Calculated properties

[PBE0-D3(BJ) on a saddle from the learned potential OrbMol-v2] gas-phase oxidative addition of CH₄ to Ni(PF₃)₃ to form NiH(CH₃)(PF₃)₃ (remark: not checked against measurements; DFT didn't confirm this saddle): electronic energy change from the separated reactants to the transition structure on the singlet potential energy surface = 112.8 kJ mol⁻¹
[HSE06 on r²SCAN geometries] amorphous ternary oxide containing indium and zinc in a mole ratio of 1 to 5, O atom (bonded to 1 In and 3 Zn; 2.70 Å from the defect) at an O vacancy (charge +2; the missing O was bonded to 4 Zn; nearest metals Zn at 2.1 Å, Zn at 2.4 Å, Zn at 2.5 Å, Zn at 3.1 Å and Zn at 3.2 Å) (remark: such values missed their lab check; a learned potential made the glass; includes a lasting rearrangement of the glass): C_Q(¹⁷O) = 3.23 MHz
[r²SCAN ΔSCF on r²SCAN+rVV10 geometries] α-cristobalite SiO₂(101) with OSiMe3 and OH coverages of 2.4 and 2.4 nm⁻², F atom (in a molecule with no bond to the surface; bonded to Cl; accepting an H bond from O; one of 2 alike) of intact adsorbed ClF3, coverage = 0.61/nm2 (remark: not checked against measurements; one of several forms of this termination; at best metastable, as a reacted form is lower): F 1s core-level shift vs. gas-phase ClF₃ (F bonded to Cl, F–Cl bond length 1.71 Å) = -2.15 eV, initial-state part of the F 1s shift (relative to F bonded to Cl in gaseous ClF3, F-Cl 1.71 Å) = -0.73 eV, final-state (screening) part of the F 1s shift (relative to F bonded to Cl in gaseous ClF3, F-Cl 1.71 Å) = -1.42 eV
[r2SCAN] zinc-blende GaAs (F4̄3m), Ga_As–V_As center, total magnetic moment 0 μB for q = +1 and 1 μB for q = 0, metastable configuration at q = 0 (remark: such barriers missed their lab check, and real ones can be far lower): hole capture barrier Eb (classical, CCD, initial charge state q = 0) = 0.00 eV
[r2SCAN] Cu₂O (Pn3̄m), Na_Cu–Na_Cu center, charge 0, atom: O with 3 Cu at 1.83 to 1.86 Å and 2 Na at 2.20 to 2.41 Å, 1.8 Å from the defect: ground-state q_Bader(O) = -1.16 e, Bader charge difference Δq of O (defective minus pristine crystal) = -0.06 e
[r²SCAN ΔSCF on r²SCAN+rVV10 geometries] clean (101̄0) surface of wurtzite ZnO, Cl atom (in Cl3Si; bonded to Si; one of 2 alike) of the adsorbed product of the step SiCl3* → SiCl2* + Cl* (earlier: Si2Cl6 dissociates at its bond to SiCl3; SiCl3 = trichlorosilyl), coverage = 0.75/nm2 (remark: not checked against measurements; the product may have lower forms): ΔBE(Cl 2p3/2) vs. Cl bonded to Si in Si₂Cl₆(g) = -2.11 eV, initial-state contribution to the chlorine 2p3/2 chemical shift from chlorine bonded to silicon in Si₂Cl₆ vapour = -1.00 eV, final-state contribution to the Cl 2p3/2 core-level shift relative to Cl bonded to Si in gas-phase Si₂Cl₆ = -1.11 eV
[HSE06] monoclinic Ga₂O₃, Mg_Ga–V_Ga center, Ga sites: CN = 4 to O, d_avg = 1.84 Å, and CN = 6 to O, d_avg = 2.00 Å, M = 2 μB (q = -2), 1 μB (q = -3), metastable at q = -3 (remark: the pair isn't bound at some charges; its two charges lie on unlike sites): (2-/3-) CTL above the VBM = 2.61 eV, (2-/3-) CTL below the CBM = 1.59 eV
[PBEsol on HSE06 geometries] w-AlN, C_N–Li_Al center, charge -2, spin 1/2, about C3v symmetry, nucleus: Al with 4 N at 1.90 to 1.94 Å, 2.8 Å from the atom with the most spin (remark: the isotropic part lacks core polarization): ²⁷Al Fermi contact coupling A_iso = -2.50 MHz, ²⁷Al anisotropic hyperfine constant b (A∥ = a + 2b) = 0.96 MHz